{"compound": "MoC", "space_group": "P-6m2", "system": "W diffusion via vacancies, on Mo's site, paired with a vacancy of Mo, rich limits set by the pure elements or spontaneous vacancies, ignoring other compounds", "method": "r2SCAN", "remark": "this method missed its lab check; diffusion in real samples may be far faster", "activation energy of diffusion with equilibrium vacancies, Mo-rich [eV]": 9.39, "activation energy of diffusion with equilibrium vacancies, C-rich [eV]": 8.96}
{"compound": "NbAl3", "space_group": "I4/mmm", "system": "Na diffusion via vacancies, on Al's site, paired with a vacancy of Al, rich limits set by the pure elements or spontaneous vacancies, ignoring other compounds", "method": "RPBE on r²SCAN geometries", "remark": "the same calculation in r2SCAN missed its lab check; an upper bound; diffusion in real samples may be far faster", "activation energy of diffusion with equilibrium vacancies, Nb-rich [eV]": 2.80, "activation energy of diffusion with equilibrium vacancies, Al-rich [eV]": 3.36}